DFT results

iridium monosilicide (Pnma, No. 62), La diffusion via vacancies, at a Si lattice site with a paired Si vacancy, cell axes ordered b < a < c | PBEsol on r²SCAN geometries (remark: not checked against measurements; may not be converged with the cell's size; the host rearranges differently round the pair and the lone vacancy; in the lowest pair an atom of Ir has filled the Si vacancy and left its own site empty) | vacancy–solute binding energy, positive for attraction 2.60 eV
titanium diboride (P6/mmm, No. 191), Ga diffusion via vacancies, Ti-site substitutional–vacancy pair, vacancy also on the Ti site | optB86b-vdW on r²SCAN geometries (remark: not checked against measurements; may not be converged with the cell's size) | vacancy–solute binding energy, positive for attraction 0.20 eV
Al3Sc (Pm-3m), Sb migration by the vacancy mechanism, on Al's site, paired with a vacancy of Al | RPBE on r²SCAN geometries (remark: not checked against measurements) | vacancy–solute binding energy, positive for attraction 0.46 eV
niobium trialuminide (I4/mmm, No. 139), Ti diffusion via vacancies, Al-site substitutional–vacancy pair, vacancy also on the Al site | RPBE on r²SCAN geometries (remark: not checked against measurements) | vacancy–solute binding energy, positive for attraction 0.19 eV
RuTi (Pm-3m, No. 221), Sb diffusion via vacancies, Ru-site substitutional–vacancy pair, vacancy also on the Ru site | PBEsol on r²SCAN geometries (remark: not checked against measurements; a structure wasn't relaxed in its final electronic state) | vacancy–solute binding energy, positive for attraction 0.27 eV
TiC (Fm-3m), K migration by the vacancy mechanism, on Ti's site, paired with a vacancy of Ti | r²SCAN (remark: not checked against measurements) | vacancy–solute binding energy, positive for attraction 4.58 eV
divanadium nitride (P-31m, No. 162), Ag diffusion via vacancies, V-site substitutional–vacancy pair, vacancy also on the V site | r²SCAN (remark: not checked against measurements) | vacancy–solute binding energy, positive for attraction 0.58 eV
titanium (P63/mmc, No. 194), Rh diffusion via vacancies, Ti-site substitutional–vacancy pair, vacancy also on the Ti site | RPBE on r²SCAN geometries (remark: not checked against measurements) | vacancy–solute binding energy, positive for attraction 0.18 eV
RhSi (Pnma), Cd migration by the vacancy mechanism, on Si's site, paired with a vacancy of Si, axes b < a < c | optB86b-vdW on r²SCAN geometries (remark: not checked against measurements) | vacancy–solute binding energy, positive for attraction 0.42 eV
TaN (P-6m2), Pt migration by the vacancy mechanism, on N's site, paired with a vacancy of N | r²SCAN (remark: not checked against measurements; the host rearranges differently round the pair and the lone vacancy) | vacancy–solute binding energy, positive for attraction 1.12 eV
IrAl (Pm-3m), Mn migration by the vacancy mechanism, on Ir's site, paired with a vacancy of Ir | optB86b-vdW on r²SCAN geometries (remark: not checked against measurements; may not be converged with the cell's size) | vacancy–solute binding energy, positive for attraction -0.19 eV
NbB2 (P6/mmm), W migration by the vacancy mechanism, on Nb's site, paired with a vacancy of Nb | RPBE on r²SCAN geometries (remark: not checked against measurements) | vacancy–solute binding energy, positive for attraction 0.16 eV